Relaxed structures from a DFT study of Mg at the Σ9 (114)[1-10] symmetric tilt grain boundary in fcc Rh

They can include metastable forms and reference structures, such as a clean host or a free molecule. Learned potentials proposed many of the starting structures, and made any amorphous part.

A slab (1 Mg and 216 Rh atoms, net moment 4.1 μB), relaxed in r2SCAN with the first 32 atoms held:
217
Lattice="10.7498 0 0 5.3749 11.4019 0 0 0 37.09" pbc="T T F"
Rh 3.36 7.096 17.914
Rh 6.048 7.096 17.914
Rh 8.735 7.096 17.914
Rh 11.423 7.096 17.914
Rh 2.017 0.627 18.522
Rh 4.704 0.627 18.522
Rh 7.391 0.627 18.522
Rh 10.079 0.627 18.522
Rh 4.704 5.004 19.015
Rh 7.391 5.004 19.015
Rh 10.079 5.004 19.015
Rh 12.767 5.004 19.015
Rh 4.704 8.548 19.587
Rh 7.391 8.548 19.587
Rh 10.079 8.548 19.587
Rh 12.767 8.548 19.587
Rh 3.36 2.859 19.709
Rh 6.048 2.859 19.709
Rh 8.735 2.859 19.709
Rh 11.423 2.859 19.709
Rh 6.048 10.693 20.263
Rh 8.735 10.693 20.263
Rh 11.423 10.693 20.263
Rh 14.11 10.693 20.263
Rh 3.36 6.315 20.772
Rh 6.048 6.315 20.772
Rh 8.735 6.315 20.772
Rh 11.423 6.315 20.772
Rh 2.017 1.376 21.355
Rh 4.704 1.376 21.355
Rh 7.391 1.376 21.355
Rh 10.079 1.376 21.355
Rh 3.361 5.948 6.501
Rh 6.048 5.948 6.5
Rh 8.736 5.948 6.5
Rh 11.423 5.948 6.501
Rh 3.361 3.237 7.385
Rh 6.048 3.237 7.385
Rh 8.736 3.237 7.385
Rh 11.423 3.237 7.385
Rh 4.704 7.884 7.697
Rh 7.391 7.884 7.697
Rh 10.079 7.885 7.697
Rh 12.766 7.884 7.697
Rh 2.018 0.885 7.956
Rh 4.705 0.885 7.956
Rh 7.393 0.885 7.956
Rh 10.08 0.885 7.956
Rh 4.705 5.325 8.582
Rh 7.392 5.325 8.582
Rh 10.08 5.325 8.582
Rh 12.767 5.325 8.582
Rh 6.048 9.921 8.887
Rh 8.736 9.921 8.887
Rh 11.423 9.921 8.887
Rh 14.111 9.921 8.887
Rh 2.017 2.855 9.574
Rh 4.705 2.855 9.574
Rh 7.392 2.855 9.574
Rh 10.079 2.855 9.574
Rh 6.049 7.318 9.899
Rh 8.736 7.318 9.899
Rh 11.424 7.318 9.899
Rh 14.111 7.318 9.899
Rh 2.017 0.31 10.416
Rh 4.704 0.31 10.416
Rh 7.392 0.31 10.416
Rh 10.079 0.31 10.416
Rh 3.361 4.776 10.811
Rh 6.048 4.776 10.811
Rh 8.736 4.776 10.811
Rh 11.423 4.776 10.811
Rh 4.705 9.212 11.217
Rh 7.393 9.212 11.217
Rh 10.08 9.212 11.217
Rh 12.767 9.212 11.217
Rh 3.361 2.223 11.753
Rh 6.048 2.223 11.753
Rh 8.736 2.223 11.753
Rh 11.423 2.223 11.753
Rh 4.704 6.691 12.119
Rh 7.392 6.691 12.119
Rh 10.079 6.691 12.119
Rh 12.767 6.691 12.119
Rh 6.048 11.081 12.633
Rh 8.736 11.081 12.633
Rh 11.423 11.081 12.633
Rh 14.11 11.081 12.633
Rh 2.017 4.149 13.041
Rh 4.705 4.149 13.041
Rh 7.392 4.149 13.041
Rh 10.079 4.149 13.041
Rh 6.048 8.592 13.503
Rh 8.736 8.592 13.503
Rh 11.423 8.592 13.503
Rh 14.111 8.592 13.503
Rh 2.017 1.558 13.975
Rh 4.704 1.558 13.975
Rh 7.392 1.558 13.975
Rh 10.079 1.558 13.975
Rh 3.36 6.081 14.351
Rh 6.047 6.081 14.351
Rh 8.735 6.081 14.351
Rh 11.422 6.081 14.351
Rh 7.393 10.46 14.944
Rh 10.08 10.46 14.944
Rh 12.767 10.46 14.944
Rh 15.455 10.46 14.944
Rh 3.361 3.476 15.217
Rh 6.048 3.476 15.217
Rh 8.736 3.476 15.217
Rh 11.423 3.476 15.217
Rh 4.704 7.988 15.782
Rh 7.391 7.988 15.782
Rh 10.079 7.988 15.782
Rh 12.766 7.988 15.782
Rh 0.673 0.943 16.234
Rh 3.361 0.943 16.234
Rh 6.048 0.943 16.233
Rh 8.735 0.943 16.233
Rh 4.704 5.368 16.479
Rh 7.391 5.369 16.479
Rh 10.079 5.368 16.479
Rh 12.766 5.368 16.479
Rh 2.017 2.934 17.415
Rh 4.704 2.934 17.415
Rh 7.392 2.934 17.414
Rh 10.079 2.934 17.415
Rh 6.047 9.837 17.381
Rh 8.735 9.837 17.381
Rh 11.422 9.837 17.382
Rh 14.11 9.837 17.382
Rh 2.015 4.138 21.918
Rh 4.702 4.137 21.915
Rh 7.391 4.137 21.919
Rh 10.079 4.138 21.917
Rh 6.047 8.629 21.875
Rh 8.736 8.629 21.875
Rh 11.423 8.629 21.876
Rh 14.109 8.629 21.876
Rh 6.046 11.061 22.808
Rh 8.735 11.061 22.808
Rh 11.423 11.061 22.808
Rh 14.108 11.061 22.808
Rh 4.703 6.649 23.067
Rh 10.078 6.649 23.067
Rh 12.766 6.648 23.068
Rh 7.391 6.651 23.068
Rh 3.359 2.278 23.474
Rh 6.046 2.276 23.477
Rh 8.737 2.276 23.477
Rh 11.424 2.278 23.474
Rh 4.703 9.17 24.078
Rh 7.391 9.172 24.076
Rh 10.079 9.17 24.078
Rh 12.766 9.169 24.078
Rh 3.362 4.752 24.346
Rh 6.05 4.752 24.342
Rh 8.732 4.752 24.343
Rh 11.421 4.752 24.346
Rh 2.016 0.364 24.931
Rh 4.705 0.361 24.934
Rh 7.391 0.359 24.937
Rh 10.078 0.361 24.934
Rh 6.049 7.269 25.336
Rh 8.733 7.27 25.336
Rh 11.423 7.269 25.344
Rh 14.109 7.269 25.344
Rh 4.707 2.875 25.749
Rh 7.391 2.874 25.747
Rh 10.076 2.874 25.749
Rh 2.016 2.875 25.757
Rh 6.048 9.841 26.272
Rh 8.734 9.841 26.272
Rh 11.421 9.841 26.279
Rh 14.11 9.841 26.279
Rh 4.708 5.372 26.619
Rh 7.391 5.375 26.63
Rh 10.074 5.372 26.62
Rh 12.766 5.373 26.625
Rh 0.676 0.963 27.143
Rh 3.357 0.963 27.143
Rh 6.046 0.961 27.146
Rh 8.736 0.961 27.146
Rh 4.704 7.887 27.572
Rh 7.39 7.886 27.574
Rh 10.076 7.887 27.572
Rh 12.765 7.886 27.579
Rh 3.361 3.467 27.987
Rh 6.046 3.464 27.986
Rh 8.736 3.464 27.985
Rh 11.421 3.467 27.986
Rh 7.391 10.453 28.474
Rh 10.071 10.473 28.472
Rh 12.766 10.464 28.481
Rh 15.462 10.473 28.472
Rh 3.385 6.027 28.914
Rh 6.052 6.034 28.927
Rh 8.731 6.033 28.927
Rh 11.398 6.027 28.914
Rh 2.017 1.615 29.421
Rh 4.705 1.626 29.426
Rh 7.392 1.623 29.426
Rh 10.079 1.626 29.426
Rh 6.046 8.571 29.73
Rh 8.737 8.571 29.73
Rh 11.418 8.581 29.733
Rh 14.115 8.581 29.733
Rh 2.016 4.124 30.132
Rh 4.703 4.14 30.114
Rh 7.391 4.136 30.104
Rh 10.079 4.14 30.114
Rh 6.046 11.109 30.591
Rh 8.737 11.109 30.591
Rh 11.42 11.117 30.595
Rh 14.113 11.117 30.595
Mg 12.767 6.687 31.109

A slab (1 Mg and 216 Rh atoms, net moment 2.4 μB), relaxed in r2SCAN with the first 32 atoms held:
217
Lattice="10.7498 0 0 5.3749 11.4019 0 0 0 37.09" pbc="T T F"
Rh 3.36 7.096 17.914
Rh 6.048 7.096 17.914
Rh 8.735 7.096 17.914
Rh 11.423 7.096 17.914
Rh 2.017 0.627 18.522
Rh 4.704 0.627 18.522
Rh 7.391 0.627 18.522
Rh 10.079 0.627 18.522
Rh 4.704 5.004 19.015
Rh 7.391 5.004 19.015
Rh 10.079 5.004 19.015
Rh 12.767 5.004 19.015
Rh 4.704 8.548 19.587
Rh 7.391 8.548 19.587
Rh 10.079 8.548 19.587
Rh 12.767 8.548 19.587
Rh 3.36 2.859 19.709
Rh 6.048 2.859 19.709
Rh 8.735 2.859 19.709
Rh 11.423 2.859 19.709
Rh 6.048 10.693 20.263
Rh 8.735 10.693 20.263
Rh 11.423 10.693 20.263
Rh 14.11 10.693 20.263
Rh 3.36 6.315 20.772
Rh 6.048 6.315 20.772
Rh 8.735 6.315 20.772
Rh 11.423 6.315 20.772
Rh 2.017 1.376 21.355
Rh 4.704 1.376 21.355
Rh 7.391 1.376 21.355
Rh 10.079 1.376 21.355
Rh 3.37 5.91 6.493
Rh 6.053 5.928 6.502
Rh 8.734 5.928 6.502
Rh 11.417 5.911 6.493
Mg 12.677 10.123 6.572
Rh 3.365 3.226 7.384
Rh 6.054 3.224 7.385
Rh 8.734 3.227 7.386
Rh 11.423 3.23 7.383
Rh 12.769 7.815 7.658
Rh 4.703 7.878 7.677
Rh 7.392 7.877 7.687
Rh 10.082 7.88 7.674
Rh 4.711 0.886 7.935
Rh 7.403 0.939 7.914
Rh 10.081 0.891 7.937
Rh 2.021 0.876 7.95
Rh 4.703 5.324 8.586
Rh 7.393 5.329 8.59
Rh 10.084 5.326 8.586
Rh 12.768 5.284 8.588
Rh 6.049 9.914 8.885
Rh 8.733 9.915 8.885
Rh 11.402 9.924 8.908
Rh 14.124 9.93 8.881
Rh 2.018 2.838 9.58
Rh 4.706 2.857 9.577
Rh 7.393 2.902 9.606
Rh 10.081 2.858 9.577
Rh 6.043 7.323 9.889
Rh 8.743 7.324 9.888
Rh 11.428 7.319 9.892
Rh 14.108 7.319 9.892
Rh 2.017 0.312 10.412
Rh 4.704 0.31 10.406
Rh 7.394 0.319 10.399
Rh 10.079 0.309 10.405
Rh 3.359 4.774 10.815
Rh 6.042 4.79 10.819
Rh 8.743 4.79 10.819
Rh 11.426 4.775 10.815
Rh 4.705 9.207 11.219
Rh 7.392 9.21 11.211
Rh 10.078 9.205 11.224
Rh 12.768 9.21 11.211
Rh 3.362 2.22 11.756
Rh 6.049 2.221 11.752
Rh 8.736 2.221 11.753
Rh 11.422 2.22 11.755
Rh 4.707 6.691 12.121
Rh 7.392 6.694 12.121
Rh 10.078 6.69 12.121
Rh 12.768 6.695 12.115
Rh 6.047 11.079 12.628
Rh 8.736 11.079 12.628
Rh 11.425 11.08 12.626
Rh 14.109 11.08 12.626
Rh 4.703 4.148 13.043
Rh 7.393 4.149 13.042
Rh 10.082 4.148 13.043
Rh 2.017 4.151 13.043
Rh 6.05 8.593 13.506
Rh 8.733 8.593 13.507
Rh 11.423 8.594 13.506
Rh 14.112 8.594 13.506
Rh 2.017 1.557 13.975
Rh 4.704 1.558 13.975
Rh 7.392 1.558 13.975
Rh 10.079 1.557 13.975
Rh 3.359 6.082 14.351
Rh 6.046 6.081 14.35
Rh 8.737 6.081 14.351
Rh 11.424 6.082 14.351
Rh 7.392 10.46 14.94
Rh 10.08 10.461 14.94
Rh 12.767 10.462 14.942
Rh 15.454 10.461 14.939
Rh 3.36 3.475 15.218
Rh 6.048 3.475 15.218
Rh 8.736 3.476 15.218
Rh 11.423 3.475 15.218
Rh 4.702 7.989 15.784
Rh 7.391 7.988 15.782
Rh 10.08 7.989 15.783
Rh 12.766 7.989 15.782
Rh 0.674 0.942 16.234
Rh 3.36 0.942 16.234
Rh 6.048 0.943 16.233
Rh 8.736 0.943 16.234
Rh 4.703 5.369 16.478
Rh 7.391 5.368 16.478
Rh 10.079 5.369 16.478
Rh 12.766 5.368 16.478
Rh 2.017 2.934 17.415
Rh 4.705 2.934 17.415
Rh 7.392 2.934 17.415
Rh 10.079 2.934 17.416
Rh 6.047 9.837 17.383
Rh 8.735 9.837 17.383
Rh 11.422 9.838 17.382
Rh 14.109 9.838 17.382
Rh 2.016 4.138 21.918
Rh 4.703 4.139 21.918
Rh 7.391 4.139 21.917
Rh 10.078 4.139 21.918
Rh 6.048 8.629 21.876
Rh 8.735 8.629 21.876
Rh 11.423 8.629 21.876
Rh 14.11 8.629 21.876
Rh 6.047 11.062 22.809
Rh 8.735 11.062 22.809
Rh 11.422 11.061 22.809
Rh 14.109 11.062 22.809
Rh 4.704 6.648 23.067
Rh 7.391 6.648 23.067
Rh 10.079 6.648 23.067
Rh 12.766 6.648 23.067
Rh 3.36 2.279 23.474
Rh 6.047 2.279 23.474
Rh 8.735 2.279 23.473
Rh 11.422 2.279 23.474
Rh 4.704 9.17 24.077
Rh 7.391 9.17 24.077
Rh 10.079 9.17 24.077
Rh 12.766 9.17 24.077
Rh 3.361 4.753 24.35
Rh 6.048 4.753 24.35
Rh 8.735 4.753 24.35
Rh 11.423 4.753 24.35
Rh 2.016 0.363 24.935
Rh 4.704 0.363 24.935
Rh 7.391 0.363 24.935
Rh 10.079 0.363 24.935
Rh 6.048 7.27 25.341
Rh 8.735 7.27 25.341
Rh 11.422 7.27 25.341
Rh 14.11 7.27 25.341
Rh 2.016 2.875 25.753
Rh 4.704 2.875 25.753
Rh 7.391 2.875 25.753
Rh 10.079 2.875 25.753
Rh 6.047 9.843 26.273
Rh 8.735 9.843 26.273
Rh 11.422 9.843 26.273
Rh 14.11 9.843 26.273
Rh 4.704 5.375 26.63
Rh 7.391 5.375 26.63
Rh 10.078 5.375 26.63
Rh 12.766 5.375 26.63
Rh 0.673 0.959 27.148
Rh 3.36 0.959 27.148
Rh 6.048 0.959 27.148
Rh 8.735 0.959 27.148
Rh 4.703 7.888 27.569
Rh 7.39 7.888 27.569
Rh 10.078 7.888 27.569
Rh 12.765 7.888 27.569
Rh 3.36 3.464 27.984
Rh 6.047 3.464 27.984
Rh 8.735 3.464 27.984
Rh 11.422 3.464 27.984
Rh 7.392 10.46 28.474
Rh 10.079 10.46 28.474
Rh 12.767 10.46 28.474
Rh 15.454 10.46 28.474
Rh 3.36 6.038 28.925
Rh 6.048 6.038 28.925
Rh 8.735 6.038 28.925
Rh 11.423 6.038 28.925
Rh 2.017 1.624 29.427
Rh 4.705 1.624 29.427
Rh 7.392 1.624 29.427
Rh 10.079 1.624 29.427
Rh 6.048 8.568 29.725
Rh 8.736 8.568 29.725
Rh 11.423 8.568 29.725
Rh 14.11 8.568 29.725
Rh 2.017 4.142 30.102
Rh 4.704 4.142 30.102
Rh 7.391 4.142 30.102
Rh 10.079 4.142 30.102
Rh 6.048 11.108 30.59
Rh 8.735 11.108 30.59
Rh 11.423 11.108 30.59
Rh 14.11 11.108 30.59

A slab (1 Mg and 216 Rh atoms, net moment 1.3 μB), relaxed in r2SCAN with the first 32 atoms held:
217
Lattice="10.7498 0 0 5.3749 11.4019 0 0 0 37.09" pbc="T T F"
Rh 3.36 7.096 17.914
Rh 6.048 7.096 17.914
Rh 8.735 7.096 17.914
Rh 11.423 7.096 17.914
Rh 2.017 0.627 18.522
Rh 4.704 0.627 18.522
Rh 7.391 0.627 18.522
Rh 10.079 0.627 18.522
Rh 4.704 5.004 19.015
Rh 7.391 5.004 19.015
Rh 10.079 5.004 19.015
Rh 12.767 5.004 19.015
Rh 4.704 8.548 19.587
Rh 7.391 8.548 19.587
Rh 10.079 8.548 19.587
Rh 12.767 8.548 19.587
Rh 3.36 2.859 19.709
Rh 6.048 2.859 19.709
Rh 8.735 2.859 19.709
Rh 11.423 2.859 19.709
Rh 6.048 10.693 20.263
Rh 8.735 10.693 20.263
Rh 11.423 10.693 20.263
Rh 14.11 10.693 20.263
Rh 3.36 6.315 20.772
Rh 6.048 6.315 20.772
Rh 8.735 6.315 20.772
Rh 11.423 6.315 20.772
Rh 2.017 1.376 21.355
Rh 4.704 1.376 21.355
Rh 7.391 1.376 21.355
Rh 10.079 1.376 21.355
Rh 3.363 5.945 6.502
Rh 6.048 5.943 6.505
Rh 8.734 5.945 6.502
Rh 11.423 5.946 6.494
Mg 11.412 10.091 6.571
Rh 3.366 3.213 7.386
Rh 6.048 3.2 7.381
Rh 8.73 3.213 7.386
Rh 11.423 3.242 7.38
Rh 10.071 7.892 7.647
Rh 12.774 7.892 7.647
Rh 4.701 7.886 7.687
Rh 7.394 7.886 7.687
Rh 2.017 0.878 7.948
Rh 4.675 0.861 7.915
Rh 7.42 0.86 7.915
Rh 10.079 0.877 7.948
Rh 4.704 5.315 8.578
Rh 7.393 5.315 8.578
Rh 10.082 5.311 8.579
Rh 12.765 5.312 8.579
Rh 6.049 9.913 8.89
Rh 8.735 9.935 8.853
Rh 14.112 9.935 8.854
Rh 11.424 9.915 9.046
Rh 2.016 2.85 9.574
Rh 10.081 2.849 9.574
Rh 4.708 2.865 9.581
Rh 7.389 2.864 9.581
Rh 6.048 7.319 9.886
Rh 8.743 7.324 9.883
Rh 11.423 7.319 9.884
Rh 14.104 7.324 9.883
Rh 2.017 0.316 10.414
Rh 4.692 0.321 10.415
Rh 7.405 0.321 10.415
Rh 10.08 0.316 10.414
Rh 3.358 4.779 10.809
Rh 6.048 4.786 10.813
Rh 8.738 4.779 10.809
Rh 11.423 4.776 10.808
Rh 4.704 9.211 11.206
Rh 7.393 9.211 11.206
Rh 10.068 9.201 11.238
Rh 12.779 9.201 11.238
Rh 3.36 2.226 11.755
Rh 6.048 2.223 11.753
Rh 8.736 2.226 11.755
Rh 11.423 2.221 11.755
Rh 4.707 6.69 12.117
Rh 7.389 6.69 12.117
Rh 10.076 6.689 12.114
Rh 12.769 6.689 12.114
Rh 6.048 11.08 12.63
Rh 8.734 11.079 12.632
Rh 11.423 11.079 12.633
Rh 14.112 11.079 12.633
Rh 4.704 4.149 13.04
Rh 7.393 4.149 13.04
Rh 2.015 4.153 13.041
Rh 10.082 4.153 13.041
Rh 6.048 8.594 13.502
Rh 8.729 8.59 13.511
Rh 11.423 8.592 13.508
Rh 14.117 8.591 13.511
Rh 2.016 1.558 13.976
Rh 4.703 1.559 13.975
Rh 7.392 1.559 13.975
Rh 10.08 1.558 13.976
Rh 3.359 6.082 14.349
Rh 6.048 6.081 14.346
Rh 8.736 6.082 14.349
Rh 11.422 6.082 14.352
Rh 7.392 10.46 14.941
Rh 10.079 10.461 14.943
Rh 12.767 10.461 14.943
Rh 15.455 10.46 14.941
Rh 3.36 3.476 15.216
Rh 6.048 3.477 15.217
Rh 8.737 3.476 15.216
Rh 11.423 3.476 15.218
Rh 4.705 7.989 15.786
Rh 7.39 7.989 15.786
Rh 10.079 7.989 15.783
Rh 12.766 7.989 15.783
Rh 0.673 0.942 16.234
Rh 3.36 0.943 16.234
Rh 6.048 0.944 16.234
Rh 8.736 0.943 16.234
Rh 4.703 5.369 16.477
Rh 7.392 5.369 16.476
Rh 10.078 5.369 16.478
Rh 12.766 5.369 16.478
Rh 2.017 2.935 17.415
Rh 4.705 2.935 17.414
Rh 7.392 2.935 17.414
Rh 10.079 2.935 17.415
Rh 6.047 9.836 17.387
Rh 8.735 9.838 17.382
Rh 11.422 9.838 17.382
Rh 14.109 9.838 17.382
Rh 2.016 4.139 21.918
Rh 4.703 4.139 21.917
Rh 7.391 4.139 21.918
Rh 10.078 4.138 21.918
Rh 6.048 8.629 21.876
Rh 8.735 8.628 21.876
Rh 11.423 8.629 21.875
Rh 14.11 8.628 21.875
Rh 6.047 11.062 22.809
Rh 8.735 11.061 22.809
Rh 11.422 11.061 22.809
Rh 14.109 11.062 22.809
Rh 4.704 6.648 23.067
Rh 7.391 6.648 23.067
Rh 10.079 6.648 23.067
Rh 12.766 6.648 23.067
Rh 3.36 2.279 23.474
Rh 6.047 2.279 23.474
Rh 8.735 2.279 23.473
Rh 11.422 2.279 23.474
Rh 4.704 9.169 24.077
Rh 7.391 9.169 24.077
Rh 10.079 9.17 24.077
Rh 12.766 9.17 24.077
Rh 3.361 4.753 24.35
Rh 6.048 4.753 24.35
Rh 8.735 4.753 24.35
Rh 11.423 4.753 24.35
Rh 2.016 0.363 24.935
Rh 4.704 0.363 24.935
Rh 7.391 0.363 24.935
Rh 10.079 0.363 24.935
Rh 6.048 7.27 25.341
Rh 8.735 7.27 25.341
Rh 11.422 7.27 25.341
Rh 14.11 7.27 25.341
Rh 2.016 2.875 25.753
Rh 4.704 2.875 25.753
Rh 7.391 2.875 25.753
Rh 10.079 2.875 25.753
Rh 6.047 9.843 26.273
Rh 8.735 9.843 26.273
Rh 11.422 9.843 26.273
Rh 14.11 9.843 26.273
Rh 4.704 5.375 26.63
Rh 7.391 5.375 26.63
Rh 10.078 5.375 26.63
Rh 12.766 5.375 26.63
Rh 0.673 0.959 27.148
Rh 3.36 0.959 27.148
Rh 6.048 0.959 27.148
Rh 8.735 0.959 27.148
Rh 4.703 7.888 27.569
Rh 7.39 7.888 27.569
Rh 10.078 7.888 27.569
Rh 12.765 7.888 27.569
Rh 3.36 3.464 27.984
Rh 6.047 3.464 27.984
Rh 8.735 3.464 27.984
Rh 11.422 3.464 27.984
Rh 7.392 10.46 28.474
Rh 10.079 10.46 28.474
Rh 12.767 10.46 28.474
Rh 15.454 10.46 28.474
Rh 3.36 6.038 28.925
Rh 6.048 6.038 28.925
Rh 8.735 6.038 28.925
Rh 11.423 6.038 28.925
Rh 2.017 1.624 29.427
Rh 4.705 1.624 29.427
Rh 7.392 1.624 29.427
Rh 10.079 1.624 29.427
Rh 6.048 8.568 29.725
Rh 8.736 8.568 29.725
Rh 11.423 8.568 29.725
Rh 14.11 8.568 29.725
Rh 2.017 4.142 30.102
Rh 4.704 4.142 30.102
Rh 7.391 4.142 30.102
Rh 10.079 4.142 30.102
Rh 6.048 11.108 30.59
Rh 8.735 11.108 30.59
Rh 11.423 11.108 30.59
Rh 14.11 11.108 30.59

A slab (1 Mg and 215 Rh atoms, net moment 4.2 μB), relaxed in r2SCAN with the first 32 atoms held:
216
Lattice="10.7498 0 0 5.3749 11.4019 0 0 0 37.09" pbc="T T F"
Rh 3.36 7.096 17.914
Rh 6.048 7.096 17.914
Rh 8.735 7.096 17.914
Rh 11.423 7.096 17.914
Rh 2.017 0.627 18.522
Rh 4.704 0.627 18.522
Rh 7.391 0.627 18.522
Rh 10.079 0.627 18.522
Rh 4.704 5.004 19.015
Rh 7.391 5.004 19.015
Rh 10.079 5.004 19.015
Rh 12.767 5.004 19.015
Rh 4.704 8.548 19.587
Rh 7.391 8.548 19.587
Rh 10.079 8.548 19.587
Rh 12.767 8.548 19.587
Rh 3.36 2.859 19.709
Rh 6.048 2.859 19.709
Rh 8.735 2.859 19.709
Rh 11.423 2.859 19.709
Rh 6.048 10.693 20.263
Rh 8.735 10.693 20.263
Rh 11.423 10.693 20.263
Rh 14.11 10.693 20.263
Rh 3.36 6.315 20.772
Rh 6.048 6.315 20.772
Rh 8.735 6.315 20.772
Rh 11.423 6.315 20.772
Rh 2.017 1.376 21.355
Rh 4.704 1.376 21.355
Rh 7.391 1.376 21.355
Rh 10.079 1.376 21.355
Rh 3.361 5.947 6.497
Rh 6.048 5.947 6.497
Rh 8.736 5.947 6.497
Rh 11.423 5.947 6.497
Rh 3.36 3.238 7.382
Rh 6.048 3.238 7.382
Rh 8.735 3.238 7.382
Rh 11.423 3.238 7.382
Rh 4.704 7.885 7.694
Rh 7.391 7.885 7.694
Rh 10.079 7.885 7.694
Rh 12.766 7.885 7.694
Rh 2.017 0.885 7.954
Rh 4.704 0.885 7.954
Rh 7.392 0.885 7.954
Rh 10.079 0.885 7.954
Rh 4.705 5.326 8.581
Rh 7.392 5.326 8.58
Rh 10.079 5.326 8.581
Rh 12.767 5.326 8.581
Rh 6.048 9.923 8.884
Rh 8.736 9.923 8.884
Rh 11.423 9.923 8.884
Rh 14.111 9.923 8.884
Rh 2.017 2.855 9.572
Rh 4.705 2.855 9.572
Rh 7.392 2.855 9.572
Rh 10.079 2.855 9.572
Rh 6.048 7.318 9.897
Rh 8.736 7.318 9.897
Rh 11.423 7.319 9.897
Rh 14.111 7.318 9.897
Rh 2.017 0.31 10.415
Rh 4.704 0.31 10.415
Rh 7.392 0.31 10.415
Rh 10.079 0.31 10.415
Rh 3.361 4.776 10.81
Rh 6.048 4.776 10.81
Rh 8.736 4.776 10.81
Rh 11.423 4.776 10.81
Rh 4.705 9.212 11.215
Rh 7.393 9.212 11.215
Rh 10.08 9.212 11.215
Rh 12.767 9.212 11.215
Rh 3.361 2.223 11.752
Rh 6.048 2.223 11.752
Rh 8.736 2.223 11.752
Rh 11.423 2.223 11.752
Rh 4.704 6.691 12.118
Rh 7.392 6.691 12.118
Rh 10.079 6.691 12.118
Rh 12.767 6.691 12.118
Rh 6.048 11.081 12.632
Rh 8.736 11.081 12.632
Rh 11.423 11.081 12.632
Rh 14.11 11.081 12.632
Rh 2.017 4.149 13.04
Rh 4.705 4.149 13.04
Rh 7.392 4.149 13.04
Rh 10.079 4.149 13.04
Rh 6.048 8.592 13.502
Rh 8.736 8.592 13.502
Rh 11.423 8.592 13.502
Rh 14.111 8.592 13.502
Rh 2.017 1.558 13.975
Rh 4.704 1.558 13.974
Rh 7.392 1.558 13.974
Rh 10.079 1.558 13.975
Rh 3.36 6.081 14.351
Rh 6.047 6.081 14.351
Rh 8.735 6.081 14.351
Rh 11.422 6.081 14.351
Rh 7.392 10.46 14.943
Rh 10.08 10.46 14.943
Rh 12.767 10.46 14.943
Rh 15.455 10.46 14.943
Rh 3.361 3.476 15.217
Rh 6.048 3.476 15.217
Rh 8.735 3.476 15.217
Rh 11.423 3.477 15.217
Rh 4.704 7.988 15.781
Rh 7.391 7.989 15.781
Rh 10.079 7.989 15.782
Rh 12.766 7.989 15.782
Rh 0.673 0.943 16.233
Rh 3.36 0.943 16.233
Rh 6.048 0.944 16.233
Rh 8.736 0.943 16.233
Rh 4.704 5.369 16.478
Rh 7.391 5.369 16.478
Rh 10.079 5.369 16.478
Rh 12.766 5.369 16.478
Rh 2.017 2.935 17.414
Rh 4.704 2.934 17.414
Rh 7.392 2.935 17.414
Rh 10.08 2.935 17.415
Rh 6.047 9.836 17.383
Rh 8.735 9.837 17.38
Rh 11.422 9.837 17.385
Rh 14.11 9.837 17.38
Rh 2.015 4.139 21.921
Rh 4.703 4.139 21.915
Rh 7.391 4.14 21.918
Rh 10.079 4.139 21.92
Rh 6.048 8.629 21.877
Rh 8.737 8.629 21.875
Rh 11.423 8.628 21.877
Rh 14.109 8.629 21.875
Rh 6.047 11.062 22.806
Rh 8.736 11.061 22.809
Rh 11.422 11.063 22.809
Rh 14.108 11.061 22.809
Rh 10.081 6.649 23.068
Rh 12.764 6.649 23.068
Rh 4.7 6.653 23.073
Rh 7.394 6.653 23.074
Rh 3.361 2.277 23.471
Rh 6.048 2.279 23.473
Rh 8.734 2.277 23.471
Rh 11.422 2.28 23.471
Rh 4.703 9.174 24.078
Rh 7.391 9.174 24.078
Rh 10.08 9.171 24.081
Rh 12.764 9.171 24.081
Rh 3.361 4.748 24.342
Rh 8.735 4.748 24.342
Rh 6.048 4.752 24.344
Rh 11.423 4.754 24.36
Rh 2.017 0.359 24.933
Rh 4.707 0.36 24.938
Rh 7.388 0.36 24.938
Rh 10.078 0.36 24.933
Rh 6.047 7.268 25.338
Rh 8.733 7.267 25.33
Rh 14.112 7.267 25.33
Rh 11.422 7.276 25.353
Rh 2.023 2.866 25.75
Rh 10.072 2.867 25.75
Rh 4.707 2.876 25.752
Rh 7.388 2.876 25.752
Rh 6.047 9.84 26.277
Rh 8.745 9.844 26.278
Rh 11.422 9.837 26.296
Rh 14.1 9.844 26.278
Rh 4.702 5.378 26.628
Rh 7.392 5.378 26.628
Rh 10.076 5.38 26.624
Rh 12.768 5.379 26.624
Rh 0.673 0.964 27.143
Rh 3.36 0.968 27.14
Rh 8.736 0.969 27.14
Rh 6.047 0.955 27.158
Rh 4.694 7.892 27.554
Rh 7.399 7.892 27.553
Rh 10.087 7.898 27.595
Rh 12.756 7.898 27.595
Rh 3.361 3.473 27.982
Rh 6.047 3.462 27.986
Rh 8.734 3.473 27.981
Rh 11.422 3.45 27.971
Rh 10.089 10.443 28.5
Rh 12.756 10.442 28.5
Rh 7.399 10.473 28.463
Rh 15.447 10.473 28.463
Rh 3.354 6.05 28.924
Rh 6.048 6.043 28.912
Rh 8.741 6.05 28.925
Rh 11.422 5.973 28.874
Rh 2.013 1.624 29.425
Rh 4.692 1.633 29.419
Rh 7.405 1.634 29.419
Rh 10.084 1.624 29.425
Rh 6.048 8.571 29.718
Rh 8.672 8.576 29.734
Rh 14.175 8.576 29.736
Mg 11.422 8.465 30.026
Rh 2.021 4.13 30.108
Rh 10.074 4.13 30.108
Rh 4.704 4.156 30.097
Rh 7.391 4.156 30.098
Rh 6.048 11.104 30.581
Rh 8.74 11.116 30.582
Rh 14.105 11.116 30.582
Rh 11.423 11.188 30.608
